First-principles data

[DD-PBE0 on HSE06 geometries] HfZrO4 (space group Pc), F on O's site next to Y on Zr's site, polar orthorhombic phase, Hf and Zr in alternate (001) planes, charge +1, spin 1/2, on the O site with 1 Hf and 2 Zr at a mean 2.11 Å, about C1 symmetry, nucleus: Hf with 7 O at 2.09 to 2.24 Å, 2.12 Å from the atom with the most spin (remark: a lower, rearranged state exists): net spin on the atom (in its Voronoi cell) = -0.010 electrons
[DD-PBE0 on HSE06 geometries] hexagonal gallium nitride, Al(Ga)–Fe(Ga), charge 0, spin 5/2, about C1 symmetry, nucleus: Ga with 4 N at 1.94 to 1.95 Å, 3.2 Å from the atom with the most spin, mean of 2 alike: net spin on the atom (in its Voronoi cell) = 0.010 electrons